Task: estimate the DFT-PBE result for Pd substituting for Rh in CaRh2 [Fd-3m] (1 in 16).
Answer: substitution energy -0.45 eV

Q: What does PBE+D3(BJ) give for an Al-on-In substitution (next to 1 In and 3 Se) in GaIn3Se2Te2 [P3m1, trigonal] (1 of 12 replaced)?
A: The substitution energy is -0.24 eV.

Task: estimate the PET-MAD-S 1.6 (machine-learned potential) result for a W-on-Ta substitution (3-fold site) in N3NbTa2 [P-6, hexagonal] (1 of 12 replaced).
Answer: substitution energy 1.57 eV

Task: estimate the PET-OMat-S (machine-learned potential) result for C substituting for Ge in GeSi5 [P-1] (1 in 4).
Answer: substitution energy 1.62 eV

Q: What does PET-OMat-S (machine-learned potential) give for a Ga-on-Ir substitution in Al4CuIr [I422, tetragonal] (1 of 4 replaced)?
A: The substitution energy is 2.32 eV.

Task: estimate the PET-MAD-S 1.6 (machine-learned potential) result for Al substituting for Ge in IrPdGe [P4/nmm] (1 in 8).
Answer: substitution energy -0.58 eV

Q: What does SevenNet-0 (machine-learned potential) give for a Bi-on-Ta substitution in WC-type NTa (1 of 18 replaced)?
A: The substitution energy is 5.87 eV.

Task: estimate the DFT (r2SCAN) result for a Fe-on-Co substitution in Co2Hf [Fd-3m, cubic] (1 of 16 replaced) (remark: doubtful: it includes the strain energy of another functional's geometry).
Answer: substitution energy 0.04 eV